Calculated properties

crystal	system	functional	remark	piezo coefficient d33 [pm/V]	piezo coefficient d31 [pm/V]	piezo coefficient d32 [pm/V]	piezo coefficient d15 [pm/V]	piezo coefficient d24 [pm/V]	effective piezoelectric coefficient d33,f of a clamped film along c [pm/V]
polar orthorhombic (Pca21) ZrO2 with La on 6.25% of the cation sites and Cl on 3.12% of the anion sites	stress-free, one quasi-random Zr30La2O62Cl2 cell, single domain, axis 1 the long one and 3 along the polarization as counted from fluorite	DFT (PBEsol)	not checked against measurements	-3.9	-2.7	-3.1	-3.2	9.3	-5.75